Calculated properties

| Crystal | Symmetry | Case | Functional | Remark | Result |
|---|---|---|---|---|---|
| Sc₅Si₃ | #193 | - | TM | - | density of states N(E) averaged over approximately EF ± 0.4 eV 0.660 states/eV per atom |
| ZrTeS4 | P2/m | sheet, 3 layers | DFT-LDA | - | energy of cleavage 0.26 J m-2 |
| ordered Cs₂S₀.₅Se₀.₅ | #166 | P-for-S substitution, substitution level 1/4 | TASK | doubtful | calculated widest gap in the density of states around EF 2.424 eV |
| Fe2Co5Si | Pbam | (100) surface, 12.0 Å film | HSE | - | density of states N(E) averaged over approximately EF ± 0.2 eV 0.207 states/eV per atom; spin polarization around the Fermi energy 10.49 %; largest atomic spin magnetic moment 3.374 μB |